Relaxed structures from a DFT study of Al on Ge's site next to Ga on Ge's site in Ge (Fd-3m)

They can include metastable forms and reference structures, such as a clean host or a free molecule. Learned potentials proposed many of the starting structures, and made any amorphous part.

A periodic cell (AlGaGe214, charge -2), relaxed in HSE06:
216
Lattice="-16.9712 0.0001 0 -0.0001 16.9732 0 0 0 -16.9735" pbc="T T T"
Ge -16.27 0.699 -16.272
Ge -10.604 0.71 -16.267
Ge -4.95 0.704 -16.266
Ge -13.437 3.537 -16.266
Ge -7.78 3.534 -16.266
Ge -2.12 3.539 -16.269
Ge -16.265 6.381 -16.268
Ge -10.608 6.367 -16.266
Ge -4.952 6.363 -16.276
Ge -13.451 9.195 -16.268
Ge -7.77 9.2 -16.272
Ge -2.102 9.196 -16.268
Ge -16.266 12.004 -16.268
Ge -10.61 12.022 -16.269
Ge -4.934 12.043 -16.271
Ge -2.141 14.835 -16.272
Ge -13.433 14.854 -16.276
Ge -7.775 14.852 -16.266
Ge -12.023 2.121 -14.852
Ge -6.362 2.121 -14.853
Ge -0.707 2.12 -14.854
Ge -14.856 4.956 -14.858
Ge -9.192 4.952 -14.852
Ge -3.536 4.954 -14.852
Ge -12.027 7.786 -14.858
Ge -6.36 7.781 -14.853
Ge -9.191 10.608 -14.854
Ge -3.537 10.59 -14.864
Ge -12.024 13.438 -14.852
Ge -6.363 13.428 -14.853
Ge -0.688 13.439 -14.864
Ge -14.851 16.262 -14.854
Ge -9.192 16.264 -14.853
Ge -3.526 16.265 -14.853
Ge -0.734 7.772 -14.844
Ge -14.842 10.636 -14.844
Ge -16.265 9.195 -13.453
Ge -2.12 12.021 -13.458
Ge -13.438 0.705 -13.44
Ge -7.777 0.706 -13.439
Ge -2.123 0.71 -13.435
Ge -16.264 3.537 -13.439
Ge -10.608 3.537 -13.438
Ge -4.949 3.537 -13.439
Ge -13.438 6.368 -13.44
Ge -7.776 6.368 -13.44
Ge -2.115 6.352 -13.424
Ge -10.608 9.194 -13.44
Ge -4.952 9.203 -13.435
Ge -13.422 12.016 -13.424
Ge -7.781 12.025 -13.435
Ge -4.948 14.85 -13.442
Ge -16.273 14.855 -13.435
Ge -10.607 14.851 -13.439
Ge -14.85 2.121 -12.025
Ge -9.192 2.121 -12.024
Ge -3.536 2.123 -12.022
Ge -0.708 4.941 -12.014
Ge -12.023 4.953 -12.025
Ge -6.363 4.952 -12.024
Ge -14.856 7.786 -12.029
Ge -9.192 7.78 -12.025
Ge -3.536 7.78 -12.026
Ge -12.012 10.609 -12.014
Ge -6.369 10.607 -12.019
Ge -0.708 10.609 -12.033
Ge -14.85 13.438 -12.026
Ge -9.194 13.437 -12.022
Ge -3.53 13.431 -12.032
Ge -12.022 16.265 -12.024
Ge -6.361 16.263 -12.025
Ge -0.706 16.271 -12.019
Ge -16.264 0.71 -10.606
Ge -10.607 0.706 -10.609
Ge -4.949 0.705 -10.609
Ge -13.436 3.537 -10.609
Ge -7.777 3.536 -10.609
Ge -2.122 3.533 -10.605
Ge -16.264 6.367 -10.609
Ge -10.608 6.366 -10.609
Ge -4.949 6.367 -10.609
Ge -13.437 9.194 -10.609
Ge -7.78 9.194 -10.606
Ge -2.12 9.196 -10.611
Ge -16.266 12.022 -10.611
Ge -10.604 12.023 -10.605
Ge -4.947 12.023 -10.61
Ge -2.122 14.849 -10.61
Ge -13.437 14.851 -10.609
Ge -7.776 14.851 -10.609
Ge -12.022 2.122 -9.194
Ge -6.363 2.121 -9.193
Ge -0.707 2.124 -9.197
Ge -3.536 4.949 -9.196
Ge -14.85 4.952 -9.194
Ge -9.192 4.952 -9.194
Ge -12.023 7.78 -9.194
Ge -6.362 7.781 -9.193
Ge -0.707 7.782 -9.193
Ge -14.852 10.608 -9.193
Ge -9.195 10.608 -9.197
Ge -3.533 10.61 -9.191
Ge -12.02 13.437 -9.196
Ge -6.362 13.438 -9.193
Ge -0.708 13.435 -9.191
Ge -14.851 16.264 -9.193
Ge -9.192 16.265 -9.193
Ge -3.536 16.264 -9.193
Ge -13.436 0.706 -7.778
Ge -7.776 0.705 -7.777
Ge -2.12 0.715 -7.788
Ge -16.264 3.534 -7.782
Ge -10.607 3.537 -7.779
Ge -4.949 3.537 -7.778
Ge -13.438 6.368 -7.778
Ge -7.777 6.366 -7.778
Ge -2.123 6.362 -7.782
Ge -16.27 9.2 -7.771
Ge -10.604 9.194 -7.782
Ge -4.95 9.194 -7.776
Ge -13.433 12.025 -7.782
Ge -7.787 12.022 -7.788
Ge -2.12 12.022 -7.769
Ge -4.944 14.846 -7.774
Ge -16.264 14.852 -7.776
Ge -10.607 14.851 -7.778
Ge -14.851 2.121 -6.363
Ge -9.192 2.121 -6.364
Ge -3.536 2.121 -6.363
Ge -0.706 4.946 -6.37
Ge -12.022 4.952 -6.364
Ge -6.361 4.953 -6.362
Ge -14.851 7.781 -6.361
Ge -9.192 7.781 -6.363
Ge -3.526 7.781 -6.364
Ge -12.017 10.607 -6.37
Ge -6.376 10.615 -6.377
Ge -14.851 13.428 -6.364
Ge -9.192 13.438 -6.363
Ge -12.023 16.264 -6.363
Ge -6.361 16.263 -6.362
Ge -0.714 16.278 -6.377
Ge -0.708 10.61 -6.344
Ge -3.535 13.436 -6.348
Ge -16.263 0.704 -4.951
Ge -10.607 0.706 -4.95
Ge -7.776 3.537 -4.95
Ge -16.273 6.363 -4.953
Ge -13.433 9.204 -4.953
Ge -7.775 9.194 -4.951
Ge -4.954 11.996 -4.955
Ge -2.094 14.856 -4.955
Ge -4.944 0.701 -4.945
Ge -13.437 3.537 -4.95
Ge -2.122 3.537 -4.948
Ge -10.607 6.367 -4.95
Ge -4.948 6.37 -4.949
Ge -2.141 9.199 -4.934
Ge -16.269 12.043 -4.934
Ge -10.608 12.023 -4.948
Ge -7.772 14.846 -4.945
Ge -13.44 14.85 -4.949
Ge -12.02 2.123 -3.536
Ge -6.362 2.121 -3.537
Ge -0.708 2.118 -3.534
Ge -9.194 4.949 -3.536
Ge -14.85 4.954 -3.537
Ge -3.53 4.959 -3.53
Ge -12.024 7.78 -3.537
Ge -6.363 7.781 -3.527
Ge -0.688 7.791 -3.538
Ge -14.861 10.589 -3.538
Ge -9.189 10.61 -3.534
Ge -3.522 10.644 -3.522
Ge -12.03 13.431 -3.53
Ge -6.347 13.436 -3.535
Ge -0.743 13.423 -3.522
Ge -3.535 16.249 -3.535
Ge -14.851 16.265 -3.527
Ge -9.192 16.264 -3.537
Ge -13.433 0.71 -2.124
Ge -7.787 0.716 -2.121
Ge -2.12 0.696 -2.121
Ge -16.266 3.539 -2.121
Ge -10.604 3.533 -2.122
Ge -4.947 3.537 -2.122
Ge -13.422 6.352 -2.115
Ge -7.781 6.362 -2.124
Ge -2.12 6.386 -2.12
Ge -16.266 9.196 -2.103
Ge -10.61 9.197 -2.121
Ge -4.933 9.199 -2.142
Ge -13.456 12.021 -2.12
Ge -7.767 12.022 -2.121
Ga -2.109 12.009 -2.108
Ge -16.269 14.835 -2.141
Ge -10.608 14.849 -2.122
Ge -4.954 14.856 -2.095
Ge -14.852 2.12 -0.707
Ge -9.195 2.125 -0.707
Ge -3.533 2.118 -0.709
Ge -12.012 4.941 -0.708
Ge -6.369 4.946 -0.706
Ge -0.708 4.961 -0.708
Ge -14.842 7.772 -0.734
Ge -9.191 7.782 -0.707
Ge -3.537 7.791 -0.689
Ge -12.031 10.609 -0.708
Ge -6.343 10.61 -0.709
Al -0.714 10.616 -0.715
Ge -14.861 13.439 -0.688
Ge -9.189 13.435 -0.709
Ge -3.522 13.423 -0.743
Ge -0.708 16.245 -0.709
Ge -12.017 16.271 -0.706
Ge -6.376 16.278 -0.714

A periodic cell (AlGaGe214, charge -1, net moment 1 μB), relaxed in HSE06:
216
Lattice="-16.9712 0.0001 0 -0.0001 16.9732 0 0 0 -16.9735" pbc="T T T"
Ge -16.267 0.701 -16.269
Ge -10.606 0.708 -16.268
Ge -4.958 0.716 -16.266
Ge -13.437 3.536 -16.266
Ge -7.78 3.535 -16.265
Ge -2.12 3.538 -16.266
Ge -16.263 6.377 -16.265
Ge -10.598 6.357 -16.266
Ge -4.953 6.362 -16.264
Ge -13.427 9.178 -16.252
Ge -7.776 9.195 -16.266
Al -16.25 12.037 -16.253
Ge -10.613 12.02 -16.269
Ge -4.938 12.024 -16.265
Ge -13.445 14.842 -16.295
Ge -7.779 14.85 -16.266
Ge -2.138 14.86 -16.252
Ge -2.106 9.209 -16.24
Ge -12.026 2.116 -14.853
Ge -6.37 2.124 -14.85
Ge -0.707 2.12 -14.853
Ge -9.191 4.945 -14.85
Ge -14.852 4.954 -14.854
Ge -12.009 7.768 -14.854
Ge -14.864 10.579 -14.866
Ge -9.195 10.609 -14.853
Ge -12.042 13.428 -14.861
Ge -6.361 13.435 -14.854
Ge -0.736 13.423 -14.866
Ge -14.859 16.245 -14.861
Ge -9.198 16.261 -14.853
Ge -3.547 16.278 -14.854
Ge -3.536 4.95 -14.848
Ge -6.365 7.779 -14.848
Ge -0.717 7.774 -14.836
Ge -3.541 10.599 -14.836
Ge -13.444 0.695 -13.446
Ge -7.783 0.704 -13.438
Ge -2.124 0.709 -13.436
Ge -16.264 3.536 -13.439
Ge -10.61 3.532 -13.438
Ge -4.952 3.535 -13.436
Ge -13.435 6.365 -13.436
Ge -7.779 6.363 -13.436
Ge -2.119 6.356 -13.428
Ge -16.25 9.178 -13.429
Ge -10.606 9.191 -13.436
Ge -4.959 9.197 -13.428
Ge -13.445 11.994 -13.447
Ge -7.779 12.023 -13.439
Ge -2.138 12.037 -13.429
Ge -16.293 14.842 -13.447
Ge -10.619 14.843 -13.446
Ge -4.95 14.853 -13.436
Ge -14.851 2.116 -12.028
Ge -9.195 2.119 -12.024
Ge -3.537 2.123 -12.021
Ge -12.022 4.948 -12.024
Ge -0.708 4.944 -12.016
Ge -6.363 4.951 -12.021
Ge -14.852 7.768 -12.011
Ge -9.192 7.779 -12.021
Ge -3.536 7.779 -12.022
Ge -12.019 10.608 -12.021
Ge -6.371 10.608 -12.016
Ge -0.708 10.608 -12.036
Ge -14.859 13.428 -12.044
Ge -9.198 13.436 -12.028
Ge -3.547 13.435 -12.01
Ge -12.027 16.261 -12.028
Ge -6.367 16.265 -12.024
Ge -0.708 16.268 -12.021
Ge -16.266 0.709 -10.607
Ge -10.611 0.704 -10.612
Ge -4.952 0.707 -10.609
Ge -13.436 3.532 -10.612
Ge -7.779 3.536 -10.608
Ge -2.122 3.535 -10.603
Ge -16.263 6.357 -10.6
Ge -10.607 6.363 -10.609
Ge -4.948 6.367 -10.606
Ge -13.434 9.191 -10.607
Ge -7.78 9.193 -10.603
Ge -2.118 9.197 -10.612
Ge -16.267 12.02 -10.615
Ge -10.606 12.021 -10.607
Ge -4.958 12.023 -10.6
Ge -13.445 14.843 -10.621
Ge -7.783 14.851 -10.612
Ge -2.124 14.853 -10.607
Ge -12.022 2.119 -9.196
Ge -6.364 2.123 -9.193
Ge -0.708 2.123 -9.193
Ge -14.848 4.945 -9.192
Ge -9.192 4.951 -9.193
Ge -3.534 4.954 -9.189
Ge -12.019 7.779 -9.193
Ge -6.361 7.781 -9.189
Ge -0.707 7.781 -9.194
Ge -14.851 10.609 -9.196
Ge -9.192 10.608 -9.193
Ge -3.534 10.609 -9.194
Ge -12.026 13.436 -9.2
Ge -6.37 13.439 -9.192
Ge -0.707 13.436 -9.196
Ge -14.851 16.261 -9.2
Ge -9.195 16.265 -9.196
Ge -3.537 16.268 -9.193
Ge -13.436 0.704 -7.784
Ge -7.779 0.707 -7.78
Ge -2.123 0.713 -7.781
Ge -16.263 3.535 -7.781
Ge -10.607 3.536 -7.78
Ge -4.949 3.539 -7.777
Ge -13.434 6.363 -7.78
Ge -7.776 6.366 -7.777
Ge -2.119 6.37 -7.774
Ge -16.264 9.195 -7.777
Ge -10.602 9.193 -7.781
Ge -4.945 9.196 -7.774
Ge -13.437 12.023 -7.78
Ge -7.78 12.024 -7.781
Ge -2.12 12.023 -7.777
Ge -16.264 14.85 -7.78
Ge -10.61 14.851 -7.784
Ge -4.952 14.853 -7.78
Ge -14.848 2.124 -6.371
Ge -9.192 2.123 -6.365
Ge -3.534 2.126 -6.361
Ge -0.705 4.949 -6.367
Ge -12.019 4.951 -6.364
Ge -6.36 4.955 -6.361
Ge -14.846 7.779 -6.366
Ge -9.188 7.781 -6.361
Ge -3.527 7.788 -6.353
Ge -12.014 10.608 -6.372
Ge -6.366 10.611 -6.367
Ge -0.704 10.612 -6.359
Ge -14.852 13.435 -6.361
Ge -9.191 13.439 -6.371
Ge -3.536 13.441 -6.366
Ge -12.022 16.265 -6.368
Ge -6.364 16.268 -6.364
Ge -0.708 16.273 -6.372
Ge -16.263 0.716 -4.959
Ge -10.607 0.707 -4.952
Ge -13.434 3.535 -4.952
Ge -16.262 6.362 -4.954
Ge -13.426 9.197 -4.96
Ge -10.598 12.023 -4.959
Ge -4.953 12.025 -4.954
Ge -13.435 14.853 -4.951
Ge -7.779 14.853 -4.952
Ge -2.119 14.861 -4.96
Ge -4.948 0.71 -4.949
Ge -7.776 3.539 -4.949
Ge -2.119 3.542 -4.945
Ge -10.604 6.367 -4.949
Ge -4.944 6.371 -4.945
Ge -7.773 9.196 -4.945
Ge -2.111 9.204 -4.93
Ge -16.263 12.024 -4.938
Ge -12.019 2.123 -3.537
Ge -6.361 2.126 -3.535
Ge -0.707 2.122 -3.535
Ge -14.846 4.95 -3.537
Ge -9.188 4.954 -3.535
Ge -3.527 4.963 -3.527
Ge -12.021 7.779 -3.536
Ge -6.352 7.788 -3.527
Ge -0.68 7.787 -3.528
Ge -14.834 10.599 -3.541
Ge -9.192 10.609 -3.535
Ge -3.528 10.636 -3.528
Ge -12.009 13.435 -3.548
Ge -6.365 13.441 -3.537
Ge -0.717 13.453 -3.541
Ge -14.852 16.279 -3.548
Ge -9.192 16.268 -3.537
Ge -3.536 16.267 -3.536
Ge -13.434 0.709 -2.125
Ge -7.78 0.713 -2.123
Ge -2.118 0.704 -2.118
Ge -16.264 3.538 -2.12
Ge -10.602 3.535 -2.123
Ge -4.945 3.542 -2.12
Ge -13.426 6.356 -2.119
Ge -7.773 6.37 -2.12
Ge -2.111 6.385 -2.112
Ge -16.237 9.209 -2.106
Ge -10.611 9.197 -2.118
Ge -4.93 9.204 -2.112
Ge -13.427 12.037 -2.138
Ge -7.776 12.023 -2.12
Ge -2.106 12.05 -2.106
Ge -16.25 14.86 -2.138
Ge -10.606 14.853 -2.125
Ge -4.959 14.861 -2.119
Ga -0.761 10.554 -0.761
Ge -14.851 2.12 -0.707
Ge -9.192 2.123 -0.708
Ge -3.534 2.122 -0.707
Ge -12.014 4.944 -0.708
Ge -6.366 4.949 -0.705
Ge -0.703 4.956 -0.704
Ge -14.834 7.774 -0.717
Ge -9.192 7.781 -0.707
Ge -3.528 7.787 -0.68
Ge -12.034 10.608 -0.708
Ge -6.358 10.612 -0.704
Ge -14.864 13.423 -0.737
Ge -9.195 13.436 -0.707
Ge -3.541 13.453 -0.717
Ge -12.019 16.268 -0.708
Ge -6.371 16.273 -0.708
Ge -0.708 16.253 -0.708

A periodic cell (AlGaGe214, net moment 0.5 μB), relaxed in HSE06:
216
Lattice="-16.9712 0.0001 0 -0.0001 16.9732 0 0 0 -16.9735" pbc="T T T"
Ge -16.268 0.702 -16.271
Ge -10.606 0.708 -16.267
Ge -4.959 0.715 -16.266
Ge -13.437 3.536 -16.267
Ge -7.78 3.534 -16.264
Ge -2.12 3.537 -16.266
Ge -16.262 6.376 -16.264
Ge -10.598 6.356 -16.266
Ge -4.952 6.362 -16.261
Ge -13.426 9.177 -16.251
Ge -7.777 9.195 -16.266
Al -16.251 12.032 -16.254
Ge -10.612 12.018 -16.27
Ge -4.937 12.024 -16.266
Ge -13.444 14.842 -16.293
Ge -7.778 14.85 -16.267
Ge -2.138 14.86 -16.253
Ge -2.1 9.212 -16.24
Ge -12.027 2.117 -14.855
Ge -6.37 2.124 -14.851
Ge -0.707 2.12 -14.853
Ge -9.191 4.945 -14.851
Ge -14.851 4.954 -14.854
Ge -12.008 7.767 -14.853
Ge -14.867 10.578 -14.869
Ge -9.195 10.609 -14.853
Ge -12.043 13.426 -14.864
Ge -6.361 13.436 -14.855
Ge -0.738 13.422 -14.87
Ge -14.861 16.246 -14.864
Ge -9.199 16.261 -14.855
Ge -3.549 16.28 -14.854
Ge -3.537 4.949 -14.849
Ge -6.366 7.779 -14.849
Ge -0.718 7.773 -14.837
Ge -3.542 10.599 -14.839
Ge -13.444 0.696 -13.446
Ge -7.783 0.703 -13.438
Ge -2.124 0.708 -13.437
Ge -16.264 3.536 -13.439
Ge -10.61 3.531 -13.438
Ge -4.952 3.534 -13.435
Ge -13.434 6.364 -13.436
Ge -7.78 6.362 -13.435
Ge -2.12 6.354 -13.427
Ge -16.248 9.176 -13.427
Ge -10.605 9.19 -13.436
Ge -4.96 9.194 -13.428
Ge -13.443 11.995 -13.445
Ge -7.778 12.022 -13.439
Ge -2.137 12.036 -13.429
Ge -16.29 14.842 -13.446
Ge -10.618 14.843 -13.446
Ge -4.95 14.851 -13.437
Ge -14.853 2.116 -12.029
Ge -9.196 2.119 -12.025
Ge -3.538 2.124 -12.021
Ge -12.023 4.948 -12.024
Ge -0.707 4.944 -12.016
Ge -6.364 4.952 -12.022
Ge -14.851 7.766 -12.01
Ge -9.191 7.778 -12.021
Ge -3.536 7.78 -12.023
Ge -12.019 10.605 -12.021
Ge -6.371 10.609 -12.016
Ge -0.708 10.607 -12.037
Ge -14.861 13.426 -12.045
Ge -9.199 13.435 -12.029
Ge -3.548 13.437 -12.011
Ge -12.029 16.259 -12.031
Ge -6.368 16.265 -12.025
Ge -0.711 16.269 -12.021
Ge -16.265 0.708 -10.608
Ge -10.61 0.703 -10.612
Ge -4.951 0.706 -10.609
Ge -13.436 3.531 -10.612
Ge -7.779 3.535 -10.608
Ge -2.122 3.534 -10.603
Ge -16.263 6.355 -10.6
Ge -10.607 6.363 -10.609
Ge -4.948 6.366 -10.605
Ge -13.434 9.19 -10.607
Ge -7.779 9.192 -10.603
Ge -2.118 9.196 -10.612
Ge -16.268 12.018 -10.614
Ge -10.606 12.021 -10.607
Ge -4.958 12.022 -10.6
Ge -13.444 14.842 -10.62
Ge -7.783 14.85 -10.612
Ge -2.124 14.852 -10.607
Ge -12.023 2.119 -9.197
Ge -6.365 2.123 -9.194
Ge -0.71 2.123 -9.193
Ge -14.849 4.945 -9.192
Ge -9.192 4.951 -9.194
Ge -3.535 4.955 -9.19
Ge -12.019 7.778 -9.193
Ge -6.361 7.781 -9.19
Ge -0.706 7.781 -9.195
Ge -14.851 10.608 -9.197
Ge -9.192 10.607 -9.193
Ge -3.534 10.61 -9.195
Ge -12.027 13.435 -9.2
Ge -6.37 13.439 -9.193
Ge -0.707 13.436 -9.196
Ge -14.853 16.261 -9.2
Ge -9.196 16.265 -9.197
Ge -3.538 16.269 -9.193
Ge -13.436 0.703 -7.784
Ge -7.779 0.707 -7.78
Ge -2.122 0.712 -7.781
Ge -16.261 3.534 -7.781
Ge -10.606 3.535 -7.78
Ge -4.948 3.539 -7.777
Ge -13.433 6.362 -7.781
Ge -7.775 6.366 -7.777
Ge -2.118 6.37 -7.774
Ge -16.264 9.195 -7.778
Ge -10.602 9.192 -7.781
Ge -4.944 9.197 -7.774
Ge -13.437 12.022 -7.78
Ge -7.78 12.024 -7.781
Ge -2.12 12.023 -7.778
Ge -16.265 14.85 -7.78
Ge -10.611 14.85 -7.784
Ge -4.952 14.853 -7.782
Ge -14.849 2.124 -6.372
Ge -9.192 2.123 -6.366
Ge -3.535 2.126 -6.362
Ge -0.707 4.95 -6.367
Ge -12.02 4.952 -6.365
Ge -6.361 4.955 -6.362
Ge -14.847 7.779 -6.368
Ge -9.189 7.781 -6.362
Ge -3.528 7.788 -6.355
Ge -12.014 10.609 -6.372
Ge -6.366 10.61 -6.367
Ge -0.703 10.613 -6.362
Ge -14.852 13.436 -6.363
Ge -9.191 13.439 -6.371
Ge -3.537 13.441 -6.368
Ge -12.023 16.266 -6.369
Ge -6.364 16.269 -6.365
Ge -0.708 16.274 -6.373
Ge -16.264 0.715 -4.96
Ge -10.607 0.706 -4.952
Ge -13.433 3.534 -4.953
Ge -16.259 6.362 -4.953
Ge -13.425 9.195 -4.961
Ge -10.599 12.022 -4.959
Ge -4.953 12.028 -4.954
Ge -13.435 14.852 -4.951
Ge -7.78 14.853 -4.953
Ge -2.12 14.862 -4.962
Ge -4.948 0.71 -4.949
Ge -7.775 3.539 -4.949
Ge -2.118 3.541 -4.946
Ge -10.604 6.366 -4.949
Ge -4.943 6.372 -4.943
Ge -7.773 9.197 -4.945
Ge -2.11 9.205 -4.93
Ge -16.263 12.024 -4.938
Ge -14.851 16.28 -3.55
Ge -12.019 2.124 -3.539
Ge -6.361 2.126 -3.536
Ge -0.707 2.122 -3.535
Ge -14.847 4.949 -3.537
Ge -9.189 4.955 -3.536
Ge -3.528 4.961 -3.529
Ge -12.021 7.78 -3.537
Ge -6.354 7.788 -3.528
Ge -0.683 7.787 -3.53
Ge -14.837 10.599 -3.543
Ge -9.193 10.61 -3.534
Ge -3.53 10.634 -3.531
Ge -12.009 13.437 -3.549
Ge -6.367 13.441 -3.538
Ge -0.72 13.453 -3.544
Ge -9.191 16.269 -3.538
Ge -3.537 16.267 -3.538
Ge -13.434 0.709 -2.125
Ge -7.78 0.712 -2.123
Ge -2.119 0.704 -2.12
Ge -16.264 3.537 -2.121
Ge -10.601 3.535 -2.123
Ge -4.945 3.541 -2.119
Ge -13.425 6.354 -2.12
Ge -7.773 6.37 -2.118
Ge -2.11 6.384 -2.11
Ge -16.238 9.212 -2.101
Ge -10.61 9.196 -2.119
Ge -4.929 9.206 -2.11
Ge -13.426 12.036 -2.137
Ge -7.776 12.023 -2.121
Ge -2.102 12.048 -2.103
Ge -16.25 14.861 -2.139
Ge -10.605 14.852 -2.124
Ge -4.96 14.862 -2.121
Ga -0.755 10.565 -0.756
Ge -14.851 2.121 -0.708
Ge -9.191 2.124 -0.71
Ge -3.534 2.122 -0.707
Ge -12.014 4.944 -0.708
Ge -6.366 4.95 -0.707
Ge -0.703 4.955 -0.703
Ge -14.835 7.774 -0.718
Ge -9.193 7.782 -0.707
Ge -3.529 7.787 -0.684
Ge -12.035 10.607 -0.708
Ge -6.36 10.613 -0.703
Ge -14.868 13.422 -0.74
Ge -9.195 13.437 -0.708
Ge -3.543 13.453 -0.72
Ge -12.019 16.269 -0.712
Ge -6.372 16.274 -0.708
Ge -0.709 16.254 -0.71
